Computed values

| Formula | Symmetry | Functional | Shortest distance from N to its first shell of neighbours [Å] | Longest distance from N to its first shell of neighbours [Å] |
|---|---|---|---|---|
| AlBN2 | C2/m | rev-vdW-DF2 | 1.423 | 1.553 |
| MgZnSi2N4 | Pc | PBEsol | 1.742 | 1.771 |
| Sc5InN6 | P2/m | PBE | 2.213 | 2.345 |
| B2NP | C2/m | PBE+D3(BJ) | 1.454 | 1.549 |
| TaNb2CN2 | C2 | LDA | 2.208 | 2.221 |
| Sc2InAl3N6 | Cm | r²SCAN | 2.023 | 2.496 |
| AlGaB4N6 | Pm | r²SCAN | 1.502 | 1.685 |
| YScAl2N4 | P2/m | LDA | 2.071 | 2.283 |